Simulation summary

Ti2Pt2InSb (I-42d, no. 122)
functional: PBEsol
formation energy: -0.8 eV per atom

Lu4Te3S4 (C2/m)
functional: HSE06
formation energy: -1.8 eV per atom